Computed values

Formula & Theory & Remark & Rate per path of hopping along the step's foot (25 °C) [s⁻¹] & Rate per path of hopping along the step's foot (100 °C) [s⁻¹] & Rate per path of hopping along the step's foot (250 °C) [s⁻¹] & Rate per path of hopping along the step's foot (400 °C) [s⁻¹] \\
\hline
single Ru atom adsorbed at the B step edge (triangular microfacet) of Cu(111) & transition-state theory on RPBE with r2SCAN+rVV10's prefactor & the same calculation in r2SCAN+rVV10 missed its lab check on barriers; the adatom is metastable, as it's lower once it enters or rearranges the surface & 270000 & 6.8e+06 & 2.7e+08 & 2.1e+09 \\